Task: estimate the r2SCAN+DMFT at 600 K with a fixed double counting, paramagnetic result for NiMoN<sub>2</sub> [Amm2].
Answer: computed paramagnetic-phase band gap from dynamical mean-field theory 0.0 eV, DMFT mass enhancement 1/Z 1.50, DMFT-calculated electronic heat capacity coefficient per f.u. 5.0 mJ/(mol K²), largest instantaneous local magnetic moment along one axis from DMFT 1.66 μB and max. long-lived local moment m<sub>z</sub> (DMFT, PM phase) 0.23 μB

Q: What does DFT (r2SCAN) give for TaNb3Be4B4 [P42cm]?
A: The G is 226 GPa and the modulus of elasticity is 515 GPa.

Task: estimate the r2SCAN+rVV10 result for AuSnTe3 [R3m].
Answer: crystal density 8.35 g/cm³, E<sub>hull</sub> (compound itself excluded from the hull) 45 meV per atom, crystal binding energy relative to isolated atoms 3.07 eV per atom and total density of states (TDOS) at E<sub>F</sub> 0.47 per eV per atom

Q: What does r2SCAN+rVV10 give for Nb<sub>4</sub>SiS<sub>8</sub> [F-43m]?
A: The magnetic moment per atom is 0.00 μ_B/atom.

Task: estimate the DFT (r2SCAN) result for LaTbMgGa [F-43m].
Answer: crystal density 6.13 g/cm³, E<sub>hull</sub> (compound itself excluded from the hull) 75 meV per atom and total density of states (TDOS) at E<sub>F</sub> 0.66 per eV per atom

Q: What does r2SCAN+rVV10 give for LaBiRuO<sub>5</sub> [P2<sub>1</sub>/c]?
A: The crystal density is 8.47 g/cm³, the E<sub>hull</sub> (compound itself excluded from the hull) is 26 meV per atom, the crystal binding energy relative to isolated atoms is 5.53 eV per atom and the total density of states (TDOS) at E<sub>F</sub> is 0.14 per eV per atom.

Task: estimate the DFT (r2SCAN) result for BaIr<sub>2</sub>O<sub>5</sub> [P4/mmm].
Answer: magnetic moment per atom 0.00 μ_B/atom

Task: estimate the DFT (r2SCAN) result for Zn<sub>2</sub>Ti<sub>3</sub>O<sub>8</sub> [Cmce].
Answer: formation energy -2.71 eV per atom

Task: estimate the DFT (r2SCAN) result for VRe<sub>2</sub>Mn [Fm-3m].
Answer: max. atomic moment 2.82 μB, μ_0M_s 0.47 T, magnitude of the spin polarization at the Fermi level 44 % and magnetic energy difference ΔE = E<sub>other</sub> − E<sub>FM</sub> (lowest-energy other order) 34 meV per magnetic atom

Q: What does r2SCAN+U give for ordered Rb<sub>0.5</sub>Li<sub>0.5</sub>FeO<sub>2</sub> [R3]?
A: The magnetic moment per atom is 0.00 μ_B/atom.

Task: estimate the r2SCAN+rVV10 result for YAu<sub>3</sub>P<sub>2</sub> [Fd-3m].
Answer: formation energy -0.51 eV per atom

Q: What does B3LYP give for Mg<sub>2</sub>TaN<sub>3</sub> [Immm]?
A: The computed minimum direct band gap is 2.35 eV and the crystal density is 7.19 g/cm³.